First-principles data

MnAgAl2 (P4/mmm), (110) slab, 3.9 Å thin film; DFT-HSE06; WF: 4.23 eV
CrIr (P4/mmm), (110) slab, 16.8 Å thin film; TASK (remark: doubtful: the run may have ended in a false, metastable or unconverged electronic or spin state); WF: 4.44 eV
RhO2 (Pa-3), (110) surface, 3.4 Å film; DFT-PBEsol; WF: 5.41 eV
BaSr2Zn (P4/mmm), (110) surface, 11.2 Å film; r2SCAN+SOC; WF: 2.49 eV
TaWS3Se (Cm), sheet, 1 layer; r2SCAN+SOC (remark: doubtful); WF: 5.93 eV
silicon monotelluride (SiTe), Al(Si) center in a sheet, substitution level 1/18; DFT-HSE06 (remark: doubtful); WF: 4.37 eV
MnFe2CoNi2 (P4mm), (110) slab, 6.9 Å thin film; DFT-HSE06; WF: 4.28 eV
SrPd4Bi2, (001)-cut slab, approximately 11 Å thick, indexed in the ordered unit cell, with Sn on the outermost Bi sites; DFT (LDA); WF: 4.00 eV
MgYRh (P-62m), (10-10) surface, 6.3 Å film; optB88-vdW; WF: 3.37 eV
PdZn5 (Cmmm), (010) slab, 5.8 Å thin film; DFT-PBEsol; WF: 4.44 eV
TiTa2Te4 (C2/m), (110) slab, 3.5 Å thin film; optPBE-vdW; WF: 4.33 eV
ordered La2AsTe0.5S0.5 (Imma), (110) slab, 15.3 Å thin film; DFT-HSE06; WF: 2.71 eV